DFT results

Formula	System	Functional	Remark	log10(total rate constant/s⁻¹) for single-step unimolecular thermal decomposition at 100 °C	log10(total rate constant/s⁻¹) for single-step unimolecular thermal decomposition at 200 °C	log10(total rate constant/s⁻¹) for single-step unimolecular thermal decomposition at 300 °C	log10(total rate constant/s⁻¹) for single-step unimolecular thermal decomposition at 400 °C	Temperature for a total one-step unimolecular decomposition rate of 0.01 s⁻¹ [°C]
gaseous Al(CH3CH(CH2)CH3)Cl2	10 Pa in 100 Pa of N2	unimolecular rate theory on PBE0-D3(BJ)	the same calculation in ωB97M-V missed its lab check on main-group rates	-3.9	-0.5	1.8	3.4	150
gaseous SiH3F	10 Pa in 100 Pa of N2	unimolecular rate theory on CCSD(T)//PBE0-D3(BJ)	the same calculation in ωB97M-V missed its lab check on main-group rates	-26.4	-18.2	-12.8	-9.1	760
gaseous AlH2(dmap)	10 Pa in 100 Pa of N2, dmap: 1-dimethylamino-2-propoxide	unimolecular rate theory on PBE0-D3(BJ)	the same calculation in ωB97M-V missed its lab check on main-group rates	-17.2	-10.8	-6.6	-3.6	455
gaseous Nb(CH3O)5	10 Pa in 100 Pa of N2	unimolecular rate theory on CCSD(T)//PBE0-D3(BJ)	the same calculation in ωB97M-V missed its lab check on main-group rates; faster routes may be missing	-14.9	-7.5	-3.8	-1.3	370